Computed values

Within ωB97M-V//ωB97X-D3(BJ), gaseous CaF (name: calcium monofluoride) is found to have a Ca 4s share of the extra electron's orbital in the relaxed anion of 85 %, a share of the extra electron's orbital in the relaxed anion that lies outside the free atoms' occupied shells of 14 % and a root-mean-square radius of the extra electron's orbital in the relaxed anion of 2.9 Å.